Calculated properties

CHN₅O₃ (Cc), uniaxial [001] strain of -1.6% by rVV10 → energy relative to the unstrained cell 0.138 meV/atom, uniaxial stress, positive in tension -0.239 GPa
AlAs₄B₃ (R3m), uniaxial [11̄00] strain of +3% by r2SCAN → energy relative to the unstrained cell 9.420 meV/atom, uniaxial stress, positive in tension 6.265 GPa
O₆ScY₃ (R3̄), +1.5% isotropic strain within the (101̄0) plane by r2SCAN → energy relative to the unstrained cell 4.918 meV/atom, mean in-plane stress, positive in tension 3.898 GPa
ordered Cd₀.₇₅Mg₀.₁₂₅Zn₀.₁₂₅S₀.₇₅Se₀.₂₅ (Fmm2), +3.6% isotropic strain within the (010) plane by PET-MAD-S 1.6 (machine-learned potential) → energy relative to the unstrained cell 18.30 meV/atom, mean in-plane stress, positive in tension 3.252 GPa
CuHg₂InS₄ (Cm), -3.6% biaxial strain in (100), no Poisson relaxation by PET-OMat-S+D3(BJ) (machine-learned potential) → energy relative to the unstrained cell 25.93 meV/atom, mean in-plane stress, positive in tension -5.232 GPa
Mg7S2Se2Te3 (R3m), -0.75% biaxial strain in the (11-20) plane by r2SCAN → energy relative to the unstrained cell 0.797 meV/atom, mean in-plane stress, positive in tension -0.590 GPa
BiLiO₆Sc₂ (R3), -1.5% isotropic strain within the (0001) plane by PBEsol → energy relative to the unstrained cell 4.404 meV/atom, mean in-plane stress, positive in tension -4.013 GPa
Ti3Co3NiPtAl2 (Cm), -3.6% uniaxial strain along [010], other dimensions held by MACE-MPA-0 (machine-learned potential) → energy relative to the unstrained cell 15.66 meV/atom, uniaxial stress, positive in tension -10.95 GPa